Crystal; Space group; Theory; Result
SnCa2SrO; P4/mmm; r2SCAN meta-GGA; "interband part of Im ε(ω) at a photon energy of 3 eV 10; interband part of Im ε(ω) at a photon energy of 5 eV 5.5"
Pd2Fe; I4/mmm; r2SCAN meta-GGA; "interband part of Im ε(ω) at a photon energy of 3 eV 13; interband part of Im ε(ω) at a photon energy of 5 eV 5.4"
ZrYSb2; R-3m; r2SCAN+rVV10; "interband part of Im ε(ω) at a photon energy of 0.5 eV 16; interband part of Im ε(ω) at a photon energy of 0.75 eV 14; interband part of Im ε(ω) at a photon energy of 1 eV 11; interband part of Im ε(ω) at a photon energy of 1.25 eV 10; interband part of Im ε(ω) at a photon energy of 1.5 eV 11; interband part of Im ε(ω) at a photon energy of 2 eV 12"
La2Pd4ZnGa3; P-4m2; r2SCAN meta-GGA; "interband part of Im ε(ω) at a photon energy of 3 eV 8.0; interband part of Im ε(ω) at a photon energy of 5 eV 5.9"